Computed values

Crystal & Case & Functional & Remark & Lower bound on the transition state's imaginary frequency [cm-1] \\
\hline
otherwise clean GaAs(001)-c(4×4)α & reaction H2(g) + CH3* → H* + CH4(g) (exchange with a surface group; the molecule's H atom bonds to the surface group's C atom, and the rest of the molecule stays on the surface) at a surface Ga atom, a neighbouring As bears H, the dimer is the middle one of its block, 1.28 nm² cell & r²SCAN+rVV10 & - & 1224 \\
monoclinic ZrO$_{2}$($\bar{1}$11) hydroxylated to 4.5 bridging OH/nm² & reaction O-H* + Zr(OtBu)4 → O-Zr(OtBu)3* + tBuOH (first ligand exchange), slab area 1.33 nm² per cell & r²SCAN+rVV10 & so low a frequency is only rough & 154 \\